We ran r2SCAN on Zn5ScMg4 in P4/mmm, #123 (remark: doubtful) and found that its density of states within about 0.2 eV of the Fermi level is 0.369 states/eV per atom. We ran HSE03 on the (110) surface of Sc3CP in Cmcm (6.6 Å film) and found that its density of states within about 0.2 eV of the Fermi level is 0.568 states/eV per atom. We ran PBEsol on the neutral B interstitial (B_i) in GaZn8Mg3 in Cm, #8 (36-atom host supercell) and found that its largest shift of a host atom is 0.626 Å. We ran HSE06 on the InFrO2 (110) surface in I-42d, #122 (thickness t = 20.2 Å) (remark: doubtful: the cell may not be fully relaxed) and found that its ionization energy is 5.27 eV. We ran HSE12 on the La2Sb (001) surface in Pnma, #62 (thickness t = 10.5 Å) and found that its work function is 2.62 eV. We ran r²SCAN+SOC on a neutral Mo self-interstitial (Mo_i) in MoZrN2 in P-6m2, #187 (32-atom cell, chemical potentials of the pure elements) and found that its formation energy is 4.13 eV. We ran r²SCAN+D3(BJ) on Se-site S (S_Se) in Rb2SeCl6 in Fm-3m, #225 (1 out of 4) (remark: doubtful: it includes the strain energy of another functional's geometry) and found that its substitution energy is 1.05 eV. We ran PBEsol on the NiCo2V (0001) surface in R-3m, #166 (thickness t = 12.0 Å) (remark: doubtful) and found that its magnetic moment is 0.27 μB per atom. When Ti4Hf3C2N5 in R3m, #160 is calculated with PBEsol, the formation energy is -1.62 eV per atom. We ran HISS+SOC on BiAgSF2 in Cmcm, #63 and found that its electron effective mass is 0.85 electron masses. When Co substituting for Ni in MnNiZn6 in P4/mmm (1 in 4) is calculated with PBEsol (remark: doubtful), the net spin moment of the cell is 11.56 μB. When the RuTaGe (11-20) surface in P-6m2, #187 (thickness t = 6.4 Å) is calculated with r²SCAN+rVV10, the work function is 4.63 eV. We ran rev-vdW-DF2 on the Pt2FeTa (100) surface in I4/mmm, #139 (thickness t = 7.7 Å) and found that its magnetic moment is 0.52 μB per atom. When a neutral N vacancy (V_N) (site 3 of 3) in Ti8N4O in P-4m2, #115 (26-atom host supercell) is calculated with HSE06, the density of states within about 0.4 eV of the Fermi level is 0.438 states/eV per atom. We ran r2SCAN on HfPt8 in C2/m and found that its volume is 15.7 Å³ per atom. When Ga3In2AlPAs5 in R3, #146 is calculated with r²SCANh, the median energy of the optical transitions is 4.643 eV. When the Sn3Ge2Si (010) surface in Cm, #8 (8.6 Å film with H-terminated surfaces) is calculated with mBEEF, the ionization energy is 5.05 eV. We ran PBEsol on a (100) film of Ag4Al3 (about 11 Å thick ({211} on the underlying cubic axes)) and found that its lattice constant a is 2.866 Å, its lattice constant b is 7.147 Å, its mean distance to the nearest neighbour is 2.690 Å and its height between the outermost atoms is 9.719 Å. When Te substituting for I in Cd2P3I in C2/c (1 in 6) is calculated with r2SCAN, the substitution energy is 1.44 eV. We ran PBEsol on Ir-site Sc (Sc_Ir) in IrGe4 in P3_121, #152 (1 out of 6) and found that its substitution energy is 1.69 eV. We ran BEEF-vdW on Co-site Au (Au_Co) (9-fold site) in ZnCoZr in P31m, #157 (1 out of 9) (remark: doubtful) and found that its net spin moment of the cell is 1.251 μB. When In5Hf4Mg in P4/mmm, #123 is calculated with HSE06, the computed band gap is 0.00 eV. We ran r2SCAN on a neutral Mn vacancy (V_Mn) in MnNa2GeO4 in Pc, #7 (32-atom host supercell) and found that its net spin moment of the cell is 13 μB and its largest spin moment on one atom is 4.173 μB. When Au substituting for Pd in Pd2B in Pnnm (1 in 16) is calculated with OFR2, the density of states within about 0.4 eV of the Fermi level is 0.264 states/eV per atom.